Simulation summary

According to r2SCAN+rVV10, an inhibitor layer of 1-hexene (bound by BuCHCH2 → C6H11* + ½ H2) on bare Cu(111) (1.48 nm² cell, 0.7 molecules per nm²) has a mean d(C-Cu) of the bonds to the surface of 2.11 angstrom, a mean charge of a molecule's largest adsorbed fragment from Bader analysis of -0.26 e and an inhibitor-induced change in the dipole moment of the cell, relative to the uninhibited surface, positive if its positive end points away from the surface of 0.50 e Å.